amorphous indium gallium zinc oxide with an atomic ratio of In:Ga:Zn = 1:3:2, Ga atom (bonded to 4 O; to 5 O without the defect; 2.34 Å from the defect) at an O vacancy (charge +2; the missing O was bonded to 3 Ga and 1 Zn; nearest metals Ga at 2.1 Å, Ga at 2.3 Å, Ga at 2.3 Å, Zn at 2.4 Å and Ga at 3.0 Å) | LAK on r2SCAN geometries (remark: such values missed their lab check; a learned potential made the glass; the sign means little, as η is near 1) | ⁷¹Ga quadrupolar coupling constant C_Q 18.3 MHz
a-InGaZnO4, Ga atom (bonded to 4 O; 2.04 Å from the defect) at an O vacancy (charge +2; the missing O was bonded to 1 In, 1 Ga and 2 Zn; nearest metals Zn at 1.9 Å, Ga at 2.0 Å, Zn at 2.4 Å, In at 2.5 Å and Ga at 3.2 Å) | HSE06 on r2SCAN geometries (remark: such values missed their lab check; a learned potential made the glass) | ⁷¹Ga quadrupolar coupling constant C_Q 31.8 MHz